With ωB97M-V/SMD//B3LYP-D4, we obtain for the aqueous cleavage of the Sc-N bond of ScCl2(H2O)-NHSc(OH)2(H2O) (a cluster model of ScN) by HCl (3 further explicit waters, etchant at 1 mol/L, its parts already together, a path on which the metal first binds the new group) (remark: this method missed its lab check; the change with temperature is unreliable; the metal has fewer neighbors than in many solids, so may react far more easily than its film; the metal may hold too few waters; ωB97M-V's barriers on metals are below measured ones; forms with a further bridge, which can be much lower, were left out) a Gibbs energy barrier at 80 °C (largest rise from the reactants or any minimum reached first) of 72.3 kJ/mol and a log10 of the Eyring rate per bond in s⁻¹ (80 °C, 1 mol/L of preassociated etchant) of 2.2.
With rev-vdW-DF2 with spin-orbit coupling, we obtain for a 5-layer stack of InSe in AbbA BccB CaaC AbbA CaaC stacking (sites lettered from the bottom, anions in capitals) (remark: not checked against measurements) a mean electrostatic potential at layer 2's atoms minus layer 1's (from the bottom) of 14.0 mV, a mean electrostatic potential at layer 3's atoms minus layer 2's (from the bottom) of -3.8 mV, a mean electrostatic potential at layer 4's atoms minus layer 3's (from the bottom) of -10.9 mV and a mean electrostatic potential at layer 5's atoms minus layer 4's (from the bottom) of -9.6 mV.